crystal  symmetry  functional  density [g cm⁻³]  ΔE vs. competing phases [meV/atom]  cohesion energy [eV/atom]  density of states at the Fermi level [per eV per atom]
Ag$_{8}$MgAl$_{7}$O$_{16}$  C2/m  r2SCAN  6.23  7  5.07  0.28